r²SCAN gives rhombohedral HfN4SrZr2 [R3m] a bare Drude plasma energy of 4.69 eV, a smallest principal Drude plasma energy ħω_p of 3.86 eV, an energy of the lowest-lying plasmon of 2.23 eV, an optical transparency window width ΔE above the plasmon of 0.31 eV, a plasmonic quality factor −ε1/ε2 at 633 nm of 2.0 and a solar absorptance of an opaque sample of 39 %.
r²SCAN+rVV10 predicts that tetragonal BiPd5Se2 [I4/mmm] has a bare Drude plasma energy of 4.36 eV, a smallest principal Drude plasma energy ħω_p of 2.45 eV, an energy of the lowest-lying plasmon of 13.32 eV, a solar absorptance of an opaque sample of 45 %, a visible light transmittance of a 10 nm film of 20 % and a hyperbolic bandwidth of 0.00 eV.
r²SCAN+rVV10 predicts that trigonal LaMg5Sb4 [P-3m1] has a bare Drude plasma energy of 2.57 eV, a smallest principal Drude plasma energy ħω_p of 0.78 eV, an energy of the lowest-lying plasmon of 0.91 eV, an interband transition threshold of 0.47 eV, an optical transparency window width ΔE above the plasmon of 0.12 eV and a solar absorptance of an opaque sample of 65 %.
r²SCAN predicts that Pd2PtAg2 [R-3m] has a bare Drude plasma energy of 6.10 eV, a smallest principal Drude plasma energy ħω_p of 5.34 eV, a plasmonic quality factor −ε1/ε2 at 633 nm of 0.88, a solar absorptance of an opaque sample of 27 %, a visible light transmittance of a 10 nm film of 26 % and a hyperbolic bandwidth of 0.00 eV.
r²SCAN gives La2In3Ga [Pmm2] a bare Drude plasma energy of 3.50 eV, a smallest principal Drude plasma energy ħω_p of 3.06 eV, an energy of the lowest-lying plasmon of 11.86 eV, a solar absorptance of an opaque sample of 50 %, a visible light transmittance of a 10 nm film of 31 % and a hyperbolic bandwidth of 0.00 eV.
r²SCAN predicts that Sc6RhIr5 [Cmmm] has a bare Drude plasma energy of 3.40 eV, a smallest principal Drude plasma energy ħω_p of 3.31 eV, an energy of the lowest-lying plasmon of 11.56 eV, a plasmonic quality factor −ε1/ε2 at 633 nm of 0.78, a solar absorptance of an opaque sample of 38 % and a visible light transmittance of a 10 nm film of 43 %.
r²SCAN gives trigonal CNSb2Zr4 [P-3m1] a bare Drude plasma energy of 3.93 eV, a smallest principal Drude plasma energy ħω_p of 3.41 eV, an energy of the lowest-lying plasmon of 17.79 eV, a plasmonic quality factor −ε1/ε2 at 633 nm of 0.10, a solar absorptance of an opaque sample of 44 % and a visible light transmittance of a 10 nm film of 31 %.
r²SCAN+rVV10 predicts that KPd2Sb2 [C2/m] has a bare Drude plasma energy of 4.18 eV, a smallest principal Drude plasma energy ħω_p of 3.99 eV, an energy of the lowest-lying plasmon of 12.81 eV, a plasmonic quality factor −ε1/ε2 at 633 nm of 0.10, a solar absorptance of an opaque sample of 47 % and a visible light transmittance of a 10 nm film of 35 %.
r²SCAN gives orthorhombic Ba3Ga2GeSn [Imm2] a bare Drude plasma energy of 2.09 eV, a smallest principal Drude plasma energy ħω_p of 0.75 eV, an energy of the lowest-lying plasmon of 10.38 eV, an interband transition threshold of 0.30 eV, a solar absorptance of an opaque sample of 58 % and a visible light transmittance of a 10 nm film of 27 %.
r²SCAN gives orthorhombic Ge2Zn2Zr [Cmcm] a bare Drude plasma energy of 3.71 eV, a smallest principal Drude plasma energy ħω_p of 2.76 eV, an energy of the lowest-lying plasmon of 16.86 eV, a solar absorptance of an opaque sample of 39 %, a visible light transmittance of a 10 nm film of 13 % and a hyperbolic bandwidth of 0.00 eV.
r²SCAN gives Ta2V3Al [R-3m] a bare Drude plasma energy of 3.88 eV, an energy of the lowest-lying plasmon of 20.14 eV, a plasmonic quality factor −ε1/ε2 at 633 nm of 0.03, a solar absorptance of an opaque sample of 37 %, a visible light transmittance of a 10 nm film of 18 % and a hyperbolic bandwidth of 0.00 eV.
r²SCAN predicts that cubic AuMgRhSc [F-43m] has a bare Drude plasma energy of 6.75 eV, an energy of the lowest-lying plasmon of 7.00 eV, a plasmonic quality factor −ε1/ε2 at 633 nm of 0.81, a solar absorptance of an opaque sample of 32 %, a visible light transmittance of a 10 nm film of 47 % and an average interband contribution to Im(ε) in the 800–2500 nm range of 20.